Computed values

crystal, symmetry, theory, color coordinate L*, colour parameter a*, b* (CIELAB color), C* value in CIELAB color space
La6Ge2SbSe3, "C2/m, No. 12", r2SCAN+rVV10, 62, 1, -3, 3
Au6LaCa2, "P6/mmm, No. 191", DFT (r2SCAN), 76, -4, 12, 13
Zn3Pd2Zr, "P6/mmm, No. 191", DFT (r2SCAN), 77, 2, -1, 2
PdSrAs, "P63/mmc, No. 194", DFT (r2SCAN), 73, 1, 6, 6
TiPS, Immm, DFT (r2SCAN), 73, 1, -4, 4
ScZrFeRh, P4mm, DFT (r2SCAN), 76, 2, 4, 4
Al6ZnAg12, "R-3, No. 148", DFT (r2SCAN), 88, 1, 3, 3
Pd6Si2B, "P-62m, No. 189", DFT (r2SCAN), 74, 0.00, -7, 7
Zn2Ni5Ti, "I4/mmm, No. 139", DFT (r2SCAN), 84, 2, 1, 2
ZnCu3Ca3, "Cmcm, No. 63", DFT (r2SCAN), 89, -3, 11, 12
AlCu, "Pnma, No. 62", DFT (r2SCAN), 84, 1, -2, 3
ZnZr3Hf3Sb2, "P-62m, No. 189", DFT (r2SCAN), 76, -3, 3, 4
TiAl3-type Ga3Ta, -, DFT (r2SCAN), 77, 2, -5, 6
Rh4La3Ge2, "C2/m, No. 12", DFT (r2SCAN), 78, 1, 3, 3
Al4Au3Ac2Ge, "P-4m2, No. 115", DFT (r2SCAN), 76, -1, -2, 2
SrCa5Mg6, Cmmm, DFT (r2SCAN), 81, -2, -1, 2